Simulation summary

rev-vdW-DF2 run on CN adsorbed on θ-CuAl2(001) with Al termination (remark: the surface itself rearranges) finished: shortest bond from adsorbate C to surface Al = 2.02 Å, shortest bond from adsorbate N to surface Al = 1.94 Å, C-N bond length within the adsorbate = 1.18 Å
rev-vdW-DF2 run on CHCCHCCH adsorbed on the (100) facet of RuAl with Al as the terminating layer finished: shortest bond from adsorbate C to surface Al = 2.08 Å, shortest bond from adsorbate C to surface Ru = 2.17 Å, C-H bond length within the adsorbate = 1.10 Å, longest C-C bond length within the adsorbate = 1.46 Å
r2SCAN+rVV10 run on AlMe3 adsorbed on amorphous Al2O3 with 7.2 F per nm², coverage 0.90 per nm², intact (remark: partly dissociated, with a bond stretched by over 18%; one small patch, and a learned potential made the glass; the surface is metastable, as it has a lower form; at best metastable, as a reacted form is lower in r2SCAN+rVV10; a bond of the surface opens) finished: shortest bond from adsorbate C to surface Al = 2.01 Å, shortest bond from adsorbate Al to surface F = 1.81 Å, largest change in Al-C bond length on adsorption = 0.423 Å